First-principles data

r2SCAN+rVV10 shifted to the HSE06 gap run on Er2TeSe2 (Immm) finished: n_a(589 nm) = 3.09, index of refraction for b-polarized light (589 nm) = 2.77, refractive index along the c axis at 589 nm = 2.95
r²SCAN run on Sn2ZnEr (P4/nmm, No. 129) finished: real permittivity ε′ at 633 nm = 4.9, imaginary permittivity ε″ at 633 nm = 25
r²SCAN run on TbBa4SbO8 (Cmmm, No. 65) (remark: 4f levels left out) finished: hull distance = 0.0 meV atom⁻¹, density = 6.62 g/cc, heat of formation with spin-orbit effects included = -2.899 eV/atom
r²SCAN run on Sc2Mg5Al (Amm2) finished: average Bader charge of Sc = 1.05 e, average Bader charge of Al = -2.95 e
r2SCAN+rVV10 run on KPbInCl4 (I4mm) finished: formation energy per atom = -1.5 eV/atom
r²SCAN run on W5Ti (Cmmm, No. 65) finished: real permittivity ε′ at 633 nm = -1.5, imaginary permittivity ε″ at 633 nm = 25
r²SCAN run on SnNi6Ta (P4/mmm, No. 123) finished: Fermi-level density of states = 0.51 per eV per atom
r²SCAN run on HfZn5 (Cmmm) finished: average Bader charge of Hf = 1.35 e, average Bader charge of Zn = -0.27 e